Calculated properties

According to PET-OMat-S (machine-learned potential), CaLa2Zn6 [P6/mmm, No. 191] (+1.5% uniaxial strain along [0001]) has a volume per atom of 23.0 Å³ per atom.

At the r²SCAN level, Ti3W3CN5 [P3m1, No. 156] shows a volume per atom of 9.9 Å³ per atom.

At the r²SCAN level, ordered Sr2Cu3Al0.5Ga0.5 [Fmm2, No. 42] shows a volume per atom of 23.2 Å³ per atom.

According to GGA-PBEsol, ordered Cd0.6Mg0.4Te [R3m, No. 160] has a volume per atom of 33.9 Å³ per atom.